formula  symmetry  method  result
Be2CdZnS4  P3m1  PBEsol  total (electronic + ionic) dielectric constant 9
Ag2TaNb5O16  P1  AM05  calculated direct band gap 1.882 eV